r²SCAN-D4/SMD//B3LYP-D4 run on GeF3-GeH3 + HF reaction in water (Ge-Ge cleavage, Ge cluster model), 3 further explicit waters, etchant at 1 mol/L, associative path (remark: this method missed its lab check; the change with temperature is unreliable; ωB97M-V's barriers for Ge and SiGe are far above those from measured etch rates) finished: log10 of the reaction rate per bond in 1/s from the Eyring equation at 80 °C with 1 M etchant = -11.5
a mean-field microkinetic model on optB88-vdW//rev-vdW-DF2 (worse than guessing on published processes) run on three-step thermal ALD of TaSi2 with TaI5, Si2Cl6 and H2 pulses, in that order, on Si-terminated TaSi2(10-12), doses: 10 Pa for 2 s then 100 Pa for 10 s then 100 Pa for 10 s, with 5 s purges (remark: this model missed its lab check; growth from the precursor alone may be false; no growth of TaSi2; that may be false, as this functional puts deposition too far uphill; not yet steady) finished: net GPC (Si, 100 °C) = 0.00 atoms/nm², net GPC (Ta, 100 °C) = 0.00 atoms/nm²
transition-state theory on rev-vdW-DF2//r²SCAN+rVV10 run on bare TiN(100) surface, reaction BuCN → C5H8N* + H* (by C-H scission, on the surface's metal atoms; BuCN = pentanenitrile), 1.16 nm² cell, gas at 10 Pa (remark: this method missed its lab check on sticking probabilities; assumes that the H is carried off) finished: log10 of the net turnover frequency in s⁻¹ at 150 °C, neglecting competing reactions = -5.6, log10 of the net turnover frequency in s⁻¹ at 250 °C, neglecting competing reactions = -4.7, log10 of the net turnover frequency in s⁻¹ at 350 °C, neglecting competing reactions = -4.0, log10 of the net turnover frequency in s⁻¹ at 450 °C, neglecting competing reactions = -3.5
r²SCAN+rVV10 run on bare β-Si3N4(0001), band of the symmetric C-H stretch of CH3 bonded to C (3 modes per cell) at the reacting site after the step Hf(NEtMe)4 → Hf(NEtMe)3* + NEtMe*, 1.5 nm² cell (remark: the product may have lower forms) finished: d_avg of the bonds involved in the stretching mode = 1.094 angstrom, bond-projected interatomic force constant in Cartesian coordinates = 29.6 eV/Å²
PBEsol on rescaled r²SCAN geometries run on NiAl [Pm-3m], H trapped at a vacancy of Ni (remark: not checked against measurements) finished: base-10 logarithm of the number of vacancies per host atom needed to bind half of the hydrogen atoms at 100 °C = -5.1, base-10 logarithm of the number of vacancies per host atom needed to bind half of the hydrogen atoms at 400 °C = -3.0, base-10 logarithm of the number of vacancies per host atom needed to bind half of the hydrogen atoms at 800 °C = -2.1
r2SCAN meta-GGA run on In-Ga-Zn oxide (amorphous, 3:1:2 metal atomic ratio), In atom (bonded to 5 O; 3.30 Å from the defect) at interstitial H (charge +1; as a hydroxyl; nearest metals Zn at 2.3 Å, Ga at 2.4 Å, Zn at 2.7 Å, In at 2.8 Å and Ga at 2.9 Å) (remark: such values missed their lab check, which had only other elements; a learned potential made the glass) finished: ¹¹⁵In nuclear quadrupole coupling constant (C_Q) = -287 MHz, asymmetry ηQ of the quadrupole coupling tensor = 0.61
rev-vdW-DF2 run on Au-for-S substitution in a freestanding 2H-phase MoS2 monolayer finished: ground-state charge for electron chemical potential at midgap = 0.00 e
scalar-relativistic r²SCAN run on isolated neutral Ti–Nb atom pair, lowest electronic state found, spin-unrestricted (remark: spin-contaminated, so the true ground state's may differ) finished: net unpaired electron count at an internuclear distance of 1.6 Å = 1